Computed values

Within r2SCAN+rVV10, C₂H₂ClN₃ in No. 29 is found to have a m_h* along c of 12 mₑ, a m_h* along b of 15 mₑ and an effective hole mass parallel to a of 16 mₑ.
V₂RbSbO₈ in No. 62 was studied in DFT-r2SCAN, where its m_h* along b equals 2.2 mₑ, its effective hole mass parallel to a equals 19 mₑ and its m_h* along c equals 40 mₑ.
Within r2SCAN+rVV10, C₆H₄N₂O₂S in No. 14 is found to have a hole effective mass at 15° from [101̄] of 4.4 mₑ, a hole effective mass at 2° from [101] of 5.3 mₑ and a m_h* along b of 8.2 mₑ.
SrSe₂ (strontium selenide) in No. 15 was studied in r2SCAN+rVV10, where its effective hole mass parallel to a equals 0.58 mₑ, its m_h* along b equals 1.4 mₑ and its effective mass of holes along c* equals 5.8 mₑ.
Within r2SCAN+rVV10, C₆H₁₆N₂O₇P₂Zn in No. 2 is found to have a hole effective mass at 13° from [11̄0] of 2.6 mₑ, a hole eff. mass (15° from c) of 5.7 mₑ and a hole effective mass at 14° from [111̄] of 8.7 mₑ.
Within r2SCAN+rVV10, K₃Pm₂DySe₆ (potassium promethium dysprosium selenide) in No. 12 is found to have a m_h* along b of 0.52 mₑ, an effective hole mass parallel to a of 0.52 mₑ and an effective mass of holes along c* of 2.8 mₑ.
Na₂Nb₄O₁₁ (sodium niobium oxide) in No. 167 was studied in DFT-r2SCAN, where its hole eff. mass (ab plane) equals 2.0 mₑ and its m_h* along c equals 8.5 mₑ.
PuRbGeS₃ in No. 11 was studied in r2SCAN+rVV10, where its m_h* along b equals 5.3 mₑ and its hole effective mass at 2° from [101] equals 46 mₑ.